First-principles data

| Compound | Case | Theory | Remark | Result |
|---|---|---|---|---|
| one Mn atom on free-standing graphene with a divacancy rebuilt as three pentagons and three heptagons | - | rev-vdW-DF2 on r²SCAN+rVV10 geometries | the same calculation in r2SCAN+rVV10 missed its lab check | binding energy (at its deepest site, against the free atom, positive if bound) 1.34 eV; energy relative to an adatom on the pristine sheet (at its deepest site) -1.14 eV |
| gaseous MoCl5(OH) | name: pentachloro(hydroxo)molybdenum | binary-encounter-Bethe (BEB) theory on Hartree-Fock orbitals with an ωB97M-V threshold | not checked against measurements; Hartree-Fock's electronic state may differ from DFT's | peak total electron-impact ionization cross section 20.1 Å²; electron energy at the peak of the ionization cross section 76 eV |
| zinc blende GaP | Zn–O defect pair (ZnGa–OP), net spin 1 μB at charge -1 and 0 μB at charge -2 | DD-r²SCAN | one charge is never the lowest (negative U); the pair isn't bound at some charges; one vibration describes it poorly; such barriers missed their lab check, and real ones can be far lower | classical capture barrier from the configuration-coordinate curves (electron capture at charge -1) 0.01 eV |
| substitutional nitrogen impurity (N_O) in amorphous In-Ga-Zn-O of composition In:Ga:Zn = 1:4:1 | at an O site originally bonded to Ga at 1.81 Å, Ga at 1.93 Å, Ga at 1.94 Å | HSE | a learned potential made the glass; not checked against measurements, and a related check on crystals missed; one site in one model; includes a lasting rearrangement of the glass | reaction energy of filling the O vacancy (negative if favourable) (from ½N2, charge 0 when empty and -1 when filled, Fermi level at the conduction band minimum) -1.10 eV; reaction energy of filling the O vacancy (negative if favourable) (from ½N2, charge +2 when empty and -1 when filled, Fermi level at the conduction band minimum) -2.06 eV |